First-principles data

rev-vdW-DF2//r²SCAN+rVV10 run on dimerized Si(100)-(2×1) surface saturated with one H atom per dimer atom, reaction Si-H* + RuO4 → Si-(RuO4·H)*, in-plane cell area 1.18 nm² (remark: not checked against measurements) finished: E(adsorbed products) − E(separated reactants), with the surface annealed = -2.74 eV